Computed values

We ran r2SCAN on TlCuZrSe₃ [Cmcm] and found that its density is 6.84 g/cm³, its energy above competing phases is -19 meV/atom and its cohesive energy is 4.24 eV/atom.
When Cs₂SiS₃ [C2/m] is calculated with r2SCAN+rVV10, the density is 3.32 g/cm³, the energy above competing phases is -45 meV/atom and the cohesive energy is 3.96 eV/atom.
When CaSeO₄·2H₂O [C2/c] is calculated with r2SCAN+rVV10, the density is 2.83 g/cm³, the energy above competing phases is 3 meV/atom and the cohesive energy is 4.08 eV/atom. In experiments on it, the density is 2.75 g/cm³ (298 K).
When Ir3Te8 [R-3] is calculated with r2SCAN, the density is 9.66 g/cm³, the energy above competing phases is 26 meV/atom, the cohesive energy is 3.88 eV/atom and the states at Fermi level is 0.29 per eV per atom.
When Ti2Cd [I4/mmm] is calculated with PBE, the density is 6.23 g/cm³, the energy above competing phases is -35 meV/atom, the cohesive energy is 3.85 eV/atom and the states at Fermi level is 0.67 per eV per atom.
When CsLuO₂ [Pna2₁] is calculated with r2SCAN+rVV10, the density is 6.29 g/cm³, the energy above competing phases is 53 meV/atom and the cohesive energy is 5.66 eV/atom. When CsLuO2 (phase not stated) is measured, the density is 7.8 g/cm³.
When Sb₂O₅ [C2/c] is calculated with r2SCAN, the density is 6.65 g/cm³, the energy above competing phases is -127 meV/atom and the cohesive energy is 4.17 eV/atom. Experiment gives it a density of 6.7 g/cm³ and a cohesive energy of 4.2 eV per atom.
When Heusler Rh₂CuSn is calculated with r2SCAN, the density is 11.06 g/cm³, the energy above competing phases is -88 meV/atom, the cohesive energy is 4.88 eV/atom and the states at Fermi level is 0.39 per eV per atom.
When alpha-Ti [P6₃/mmc] is calculated with r2SCAN, the density is 4.59 g/cm³, the energy above competing phases is 22 meV/atom, the cohesive energy is 4.67 eV/atom and the states at Fermi level is 0.81 per eV per atom. When it is measured, the density is 4508 kg/m³ (hexagonal) and the cohesive energy is 112 kcal/mol (298 K).
When ThRu₂SiC [Cmcm] is calculated with r2SCAN, the density is 9.97 g/cm³, the energy above competing phases is -26 meV/atom, the cohesive energy is 6.84 eV/atom and the states at Fermi level is 0.37 per eV per atom.
We ran PBE on RaIr₂ [Fd-3m] and found that its density is 15.68 g/cm³, its cohesive energy is 5.16 eV/atom and its states at Fermi level is 1.47 per eV per atom.
We ran r2SCAN on NaLi₂As [P6₃/mmc] and found that its density is 2.77 g/cm³, its energy above competing phases is 96 meV/atom and its cohesive energy is 2.41 eV/atom.